Simulation summary

orthorhombic C2H9GeNO [No. 62] by r2SCAN+rVV10 → avg. Bader vol. (N) 11.0 Å^3, avg. Bader vol. (H) 8.2 Å^3, avg. Bader vol. (Ge) 13.2 Å^3, avg. Bader vol. (C) 9.0 Å^3, avg. Bader vol. (O) 13.8 Å^3
trigonal FrU(PO4)2 [No. 164] by r2SCAN+U → valence-band separation Ev1 − Ev2 within the VBM spin channel 0.13 eV, splitting between the highest spin-up and highest spin-down valence states 0.18 eV
KYZnSe3 [Cmcm] by r2SCAN+rVV10 shifted to the HSE06 gap → refractive index along the a axis at 589 nm 2.50, refractive index at 589 nm for light polarized along b 2.36, refractive index along the c axis at 589 nm 2.50
KBr2Cl [Cm] by r2SCAN+rVV10 → energy offset between the first and second valence bands 0.05 eV
monoclinic SrCrO4 [No. 14] by r²SCAN → mean Bader charge on strontium atoms 1.70 e, mean Bader charge on chromium atoms 2.19 e, mean Bader charge on oxygen atoms -0.97 e
rhombohedral LaPdAl4Ge2 [No. 166] by r²SCAN → dNN(Pd–Al) 2.52 angstrom, dNN(Al–Ge) 2.59 angstrom, dNN(La–Ge) 3.09 angstrom
trigonal KHgCrCl6 [No. 163] by HSE → calculated min. direct gap 3.94 eV, calculated band-gap energy (incl. SOC) 3.89 eV
CaIn2Te4 [I4/m] by r2SCAN+rVV10 → dNN(In–Te) 2.82 angstrom, dNN(Ca–Te) 3.16 angstrom
monoclinic La2PtSi2 [No. 12] by r²SCAN → reflectivity for light of wavelength 450 nm 43 %, reflectivity for light of wavelength 550 nm 45 %, reflectivity for light of wavelength 633 nm 48 %, reflectivity for light of wavelength 650 nm 48 %
monoclinic YSeS [No. 14] by r²SCAN → Re εr at 633 nm wavelength 6.9, absorptive part ε2 of the complex permittivity for 633 nm light 18
tetragonal Ba2Rh3AgBi4 [No. 115] by r2SCAN+rVV10 → Im ε_inter at ħω = 3 eV 7.9, Im ε_inter at ħω = 5 eV 7.2
tetragonal SrIrPdGa2 [No. 129] by r²SCAN → K0 98 GPa